Calculated properties

MgZrRuCu (P4mm) by TM → volume per atom 16.3 Å^3/atom
RhAg2 (I4/mmm) by HSE → magnetic moment 0.39 μB per atom
ZrAg2In (F-43m) by GGA-PBEsol → average DOS within approximately ±0.2 eV of the Fermi level 0.482 states/eV per atom, mean magnitude of the group velocity on the Fermi surface 4.677 10⁵ m/s, Hill shear modulus 29.04 GPa, Young's modulus E in the Hill approximation 80.19 GPa, elastic constant C11 123.8 GPa, elastic constant C12 106.3 GPa
GaAl4Sb5 (I-4m2) by GGA-PBEsol (remark: without LO-TO splitting) → highest-frequency Γ mode without LO–TO splitting 335 cm-1
PbGeS2Se2 (C2/m) by rVV10 (remark: without LO-TO splitting) → highest-frequency Γ mode without LO–TO splitting 194 cm-1
RuAsSe (P21/c) by mBEEF (remark: doubtful: it includes the strain energy of another functional's geometry) → formation energy from the elements -0.44 eV atom⁻¹
Ba3SrZn2As2Sb2 (Pm) by GGA-PBEsol → formation energy from the elements -0.88 eV atom⁻¹
ZnIn2GeO6 (R-3) by GGA-PBEsol (remark: without LO-TO splitting) → highest-frequency Γ mode without LO–TO splitting 663 cm-1
Ag3In (P-6m2), using the Ag3Al cell parameters by HSE → average DOS within approximately ±0.2 eV of the Fermi level 0.153 states/eV per atom, mean magnitude of the group velocity on the Fermi surface 14.64 10⁵ m/s
GaAl4P2As3 (I-4m2) by PET-OMat-S (machine-learned potential) → compression modulus 71 GPa
Zn2Sn2AsBi2Sb (P1) by GGA-PBEsol → average DOS within approximately ±0.4 eV of the Fermi level 0.100 states/eV per atom, frequency of the highest optical mode at Γ in the computed cell 230.7 cm-1, energy relative to the composition-weighted average of Zn2Sn2AsSb3 and Zn2Sn2AsBi3 in their C2 forms -0.597 meV/atom
Cu3Au-type MnPt3, +1.6% (110) biaxial strain by PBEsol+SOC → average DOS within approximately ±0.2 eV of the Fermi level 0.871 states/eV per atom, maximum spin magnetic moment on a single atom 3.735 μ_B, largest magnitude of the atomic orbital moment μ_L 0.016 μ_B [experiment: unstrained MnPt3 (Cu3Au type, Pm-3m): ordered moment 3.64 μB (for Mn, ordered state)]
SrZn3O4 (Pm-3m) by OFR2 → average DOS within approximately ±0.2 eV of the Fermi level 0.167 states/eV per atom
Na3AuI2 (I4/mmm) by r²SCAN → directionally averaged hole effective mass (harmonic mean) 1.310 m_e
PdAuSn4 (P4/mmm) by r²SCAN → intrinsic resistivity at 300 K 17.5 μΩ-cm
InY4Ga3 (P4/mmm) by HSE (remark: doubtful: it includes the strain energy of another functional's geometry) → formation energy from the elements -0.63 eV atom⁻¹
CaAgP (P6_3/mmc) by SCAN+rVV10 → formation energy from the elements -0.85 eV atom⁻¹
ZrHfN2 (Pmma) by GGA-PBEsol (remark: without LO-TO splitting) → highest-frequency Γ mode without LO–TO splitting 653 cm-1
MoAl (Fd-3m) by GGA-PBEsol (remark: doubtful: two programs disagree under PBEsol) → total EPC strength λ 0.215
InGa2AlSb2As2 (Cm), uniaxial [001] strain of -1% by SevenNet-0 (machine-learned potential) → volume per atom 28.1 Å^3/atom
In4SnO8 (C2/m), -2.4% [001] uniaxial strain, lateral dimensions fixed by GGA-PBEsol → lowest zone-centre optic mode frequency (negative when imaginary) 59.88 cm-1, average electronic part of the relative permittivity 4.578, orientationally averaged refractive index in the long-wavelength limit 2.140
ZnHg3S4 (Amm2) by PET-OMAD-S (machine-learned potential) → volume per atom 24.9 Å^3/atom
CaIrN (P4_2/mmc) by DFT-LDA → formation energy from the elements -0.85 eV atom⁻¹
BaMnSO (P2_1/m), using the BaCoSO cell parameters by HSEsol → maximum spin magnetic moment on a single atom 4.300 μ_B